| Compound | Space group | Case | Functional | Remark | Surface energy [J/m2] |
|---|---|---|---|---|---|
| Bi3AsS3(010) surface | P2_1/m | 10.3 Å thick layer | GGA-PBEsol | - | 0.52 |
| FePtPdNi | R3m | (11-20) surface, 5.3 Å film | EAM (force field) | - | 2.24 |
| InSb3Se6(010) surface | P2_1/m | 8.2 Å thick layer | MACE-MPA-0 (machine-learned potential) | - | 0.16 |
| TiMoSn(110) surface | I4/mmm | 8.9 Å thick layer | r²SCAN | - | 1.63 |
| PbTe3(100) surface | P4/nmm | 8.9 Å thick layer | optPBE-vdW | doubtful: the reference from which the result counts may be unsound | 0.31 |
| Sc3Ru2Ni | P4/mmm | (110) surface, 4.5 Å film | HSE | doubtful: it includes the strain energy of another functional's geometry | 1.93 |
| Ti3Mo3Al2(10-10) surface | R32 | 8.1 Å thick layer | GGA-PBEsol | - | 2.39 |
| Ba4Mg5La(110) surface | P4/mmm | 8.9 Å thick layer | r2SCAN+SOC | doubtful: it includes the strain energy of another functional's geometry | 0.50 |
| K2PuCl6(110) surface | C2/m | 17.6 Å thick layer | BEEF-vdW | doubtful: it includes the strain energy of another functional's geometry | 0.12 |
| TiSiO4 | P-421m | (100) surface, 4.4 Å film | r²SCAN | - | 0.85 |
| Cd2SnS2Se(11-20) surface | P3m1 | 9.9 Å thick layer | SOGGA | doubtful: it includes the strain energy of another functional's geometry | 0.54 |
| ZrTa5Mo6(001) surface | Immm | 6.8 Å thick layer | PET-OMat-S (machine-learned potential) | - | 2.65 |
| RbSnCl2I(110) surface | P2_1/m | 9.2 Å thick layer | GGA-PBEsol | - | 0.09 |
| Zn2ZrGe2 | Cmcm | (110) surface, 11.2 Å film | r²SCAN | - | 1.33 |
| ZrAuIn(10-10) surface | P-62m | 12.4 Å thick layer | BEEF-vdW | doubtful: it includes the strain energy of another functional's geometry | 1.32 |
| Ti2NiP | P21/m | (001) surface, 12.9 Å film | r²SCAN | - | 2.46 |
| InGa4As4Sb(010) surface | Imm2 | 8.3 Å thick layer | HSE | - | 0.58 |
| Tb2BiO2 | I4/mmm | (100) surface, 5.8 Å film | GGA-PBEsol | - | 1.01 |
| LiBaBi | P63/mmc | (11-20) surface, 9.9 Å film | mBEEF | doubtful: it includes the strain energy of another functional's geometry | 0.59 |
| TiNi2Si2 | P4/nmm | (100) surface, 3.6 Å film | vdW-DF3-opt1 | doubtful: it includes the strain energy of another functional's geometry | 2.03 |
| Mn2FeNi(100) surface | I-4m2 | 5.2 Å thick layer | SevenNet-l3i5 (machine-learned potential) | - | 2.14 |
| MoFePtNi | I-4m2 | (100) surface, 5.4 Å film | BEEF-vdW | doubtful: it includes the strain energy of another functional's geometry | 2.46 |
| antimony thiophosphate (SbPS4) | C222_1 | (110) facet, 10.9 Å thick layer | r²SCAN | doubtful: the cells may differ in a second way, such as a distortion that only some of them made, so their differences needn't come from the stated change | -0.14 |
| Nb10Ge7(10-10) surface | P-31m | 13.4 Å thick layer | MACE-MPA-0 (machine-learned potential) | - | 1.82 |
| PdCuZnAl(110) surface | F-43m | 6.3 Å thick layer | GGA-PBEsol | - | 1.42 |
| Na3H2I | Immm | (010) surface, 9.4 Å film | GGA-PBEsol | - | 0.23 |
| CaTlSbCl6(11-20) surface | P312 | 10.5 Å thick layer | HSE | - | 0.15 |
| CsSnFBr2(010) surface | P2_1/m | 13.1 Å thick layer | optB88-vdW | doubtful: it includes the strain energy of another functional's geometry | 0.38 |
| Zr2Mo3Ge4(100) surface | P2_1/c | 12.8 Å thick layer | GGA-PBEsol | - | 1.82 |
| CaZnGe(11-20) surface | P6_3/mmc | 6.4 Å thick layer | GGA-PBEsol | - | 1.20 |
| IrB | P-6m2 | (11-20) surface, 4.5 Å film | r²SCAN | - | 2.42 |
| SrCrMn2F8(100) surface | Cmmm | 7.0 Å thick layer | r²SCAN | not the ground state | 0.40 |